Simulation summary

Q: What does PBEsol on HSE06 geometries give for a boron interstitial in 4H-SiC (P63mc) (4H polytype, charge 0, spin 1/2, about Cs symmetry, nucleus: C with 1 B at 1.39 Å and 2 Si at 1.77 Å, with the most spin) (remark: this charge is never the stable one)?
A: The isotropic ¹³C hyperfine coupling constant is 43.8 MHz, the b(¹³C) (where A∥ = a + 2b) is 35.4 MHz and the N↑ − N↓ in the atom's Voronoi cell is 0.368 electrons.